DFT results

At the r2SCAN level, Sc2SiTe (I41/amd) (temperature: 300) shows a four-phonon (4ph) share of scattering among the phonons responsible for heat transport at 300 K from the Peierls–Boltzmann equation in r2SCAN of 7.0 %, a r2SCAN BTE mean free path Λ_50 at 50% thermal conductivity accumulation at 300 K of 45.6 nm and a r2SCAN isotope effect P = (κ_pure − κ_nat)/κ_nat on the lattice thermal conductivity at 300 K of 2.7 %. According to r2SCAN, Cu2TcBr6 (P21/c) (temperature: 300) has a four-phonon (4ph) share of scattering among the phonons responsible for heat transport at 300 K from the Peierls–Boltzmann equation in r2SCAN of 19.0 % and a r2SCAN BTE mean free path Λ_50 at 50% thermal conductivity accumulation at 300 K of 33.2 nm. At the r2SCAN level, Y3GaS2 (C2/m, no. 12) (temperature: 300) shows a four-phonon (4ph) share of scattering among the phonons responsible for heat transport at 300 K from the Peierls–Boltzmann equation in r2SCAN of 4.2 %, a r2SCAN BTE mean free path Λ_50 at 50% thermal conductivity accumulation at 300 K of 55.9 nm and a r2SCAN isotope effect P = (κ_pure − κ_nat)/κ_nat on the lattice thermal conductivity at 300 K of 0.5 %. According to r2SCAN+rVV10, SiTe (R3m, no. 160) (temperature: 300) has a four-phonon (4ph) share of scattering among the phonons responsible for heat transport at 300 K from the Peierls–Boltzmann equation in r2SCAN of 10.9 % and a r2SCAN BTE mean free path Λ_50 at 50% thermal conductivity accumulation at 300 K of 25.2 nm. At the r2SCAN level, Ag2CdSiSe2S2 (Pc, no. 7) (temperature: 300) shows a four-phonon (4ph) share of scattering among the phonons responsible for heat transport at 300 K from the Peierls–Boltzmann equation in r2SCAN of 32.8 %. According to r2SCAN, Nb3N2 (Immm) (temperature: 300) has a four-phonon (4ph) share of scattering among the phonons responsible for heat transport at 300 K from the Peierls–Boltzmann equation in r2SCAN of 21.6 % and a r2SCAN BTE mean free path Λ_50 at 50% thermal conductivity accumulation at 300 K of 41.4 nm. According to r2SCAN, MnTaO4 (P2/c, no. 13) (temperature: 300) has a four-phonon (4ph) share of scattering among the phonons responsible for heat transport at 300 K from the Peierls–Boltzmann equation in r2SCAN of 3.4 % and a r2SCAN BTE mean free path Λ_50 at 50% thermal conductivity accumulation at 300 K of 37.3 nm. At the r2SCAN level, AgCoF6 (P-1) (temperature: 300) shows a four-phonon (4ph) share of scattering among the phonons responsible for heat transport at 300 K from the Peierls–Boltzmann equation in r2SCAN of 15.1 % and a r2SCAN BTE mean free path Λ_50 at 50% thermal conductivity accumulation at 300 K of 14.6 nm. According to r2SCAN, Sc3Al5O12 (Ia-3d, no. 230) has a four-phonon (4ph) share of scattering among the phonons responsible for heat transport at 300 K from the Peierls–Boltzmann equation in r2SCAN of 5.0 %. According to r2SCAN, NiAsO3 (P-31m, no. 162) (temperature: 300) has a four-phonon (4ph) share of scattering among the phonons responsible for heat transport at 300 K from the Peierls–Boltzmann equation in r2SCAN of 3.0 % and a r2SCAN BTE mean free path Λ_50 at 50% thermal conductivity accumulation at 300 K of 87.1 nm. At the r2SCAN+rVV10 level, Sn2Te5 (R-3m, no. 166) (temperature: 300) shows a four-phonon (4ph) share of scattering among the phonons responsible for heat transport at 300 K from the Peierls–Boltzmann equation in r2SCAN of 10.0 % and a r2SCAN isotope effect P = (κ_pure − κ_nat)/κ_nat on the lattice thermal conductivity at 300 K of 0.52 %. According to r2SCAN+rVV10, Ag2HgSnTe4 (I-4, no. 82) (temperature: 300) has a four-phonon (4ph) share of scattering among the phonons responsible for heat transport at 300 K from the Peierls–Boltzmann equation in r2SCAN of 35.8 %, a r2SCAN BTE mean free path Λ_50 at 50% thermal conductivity accumulation at 300 K of 17.5 nm and a relative increase in κ_ph at T = 300 K with all elements monoisotopic (r²SCAN including dispersion forces) of 0.2 %.